monoclinic HfO2 in P21/c, interstitial Co, charge +2, spin 1/2, about Ci symmetry, nucleus: Hf with 7 O at 2.02 to 2.27 Å, 4.69 Å from the atom with the most spin, mean of 2 alike by DD-PBE0 on HSE06 geometries => ∫(ρ↑ − ρ↓) dV over the atom's Voronoi cell 0.002 electrons
diamond cubic silicon, substitutional vanadium atom, charge -1, spin 1, about Td symmetry, nucleus: Si with 4 Si at 2.34 to 2.36 Å, 3.88 Å from the atom with the most spin, mean of 12 alike by DD-PBE0 on HSE06 geometries => ∫(ρ↑ − ρ↓) dV over the atom's Voronoi cell 0.004 electrons
4H-silicon carbide in P6₃mc, #186, F substituting for C (FC), 4H polytype, charge 0, spin 1/2, on the quasi-cubic site of C, about Cs symmetry, nucleus: Si with 4 C at 1.87 to 1.89 Å, 3.33 Å from the atom with the most spin by HSE => ∫(ρ↑ − ρ↓) dV over the atom's Voronoi cell 0.020 electrons, site-projected net spin of s character (PAW sphere) 0.005 electrons, atomic p spin population ρ_p (PAW sphere) 0.011 electrons
alpha-quartz SiO2 in P3221, C on O's site next to interstitial Cu, charge +1, spin 1, about C1 symmetry, nucleus: O with 2 Si at 1.64 to 1.68 Å and 1 Cu at 2.05 Å, 2.6 Å from the atom with the most spin by r²SCAN on HSE06 geometries (remark: the ground state is unsure) => ∫(ρ↑ − ρ↓) dV over the atom's Voronoi cell 0.080 electrons